Calculated properties

Within DFT (r2SCAN), wurtzite-type Al0.83Sc0.17N with gallium substituted on 16.7% of the cation sites (zero stress, one Al32Sc8Ga8N48 special quasirandom structure (SQS)) is found to have a cell parameter a of 3.193 Å and a cell length c of 5.058 Å.
Within DFT (r2SCAN), rock salt Al0.75Sc0.25N with La on 4.17% of the cation sites (stress-free, one quasi-random Al34Sc12La2N48 cell) (remark: not checked against measurements) is found to have a cell parameter a of 4.256 Å.
Within DFT-PBEsol, perovskite BaTiO3 ((110) film clamped to the lattice of SrRuO3, space group Amm2, pseudocubic axes a ≤ b) (remark: not checked against measurements) is found to have a lattice parameter along the a axis of 3.976 Å, a b-axis length of 3.976 Å, a unit-cell dimension c of 3.900 Å, a V/Z of 61.61 Å^3, a mean bridging-anion bond angle between neighbouring octahedra of 173.3 degrees and a greatest deviation of any interaxial angle from 90° of 2.2 degrees.
Within DFT-PBEsol, perovskite-type SrTiO3 co-doped on the Ti sublattice with 1 Y and 1 Nb per 4 formula units (most favorable arrangement found, cell and ions relaxed, space group P1, referred to pseudo-cubic axes a ≤ b ≤ c) (remark: not checked against measurements) is found to have a lattice parameter along the a axis of 4.005 Å, a b-axis length of 4.016 Å, a unit-cell dimension c of 4.022 Å, a V/Z of 64.68 Å^3, a mean bridging-anion bond angle between neighbouring octahedra of 159.7 degrees and a greatest deviation of any interaxial angle from 90° of 0.1 degrees.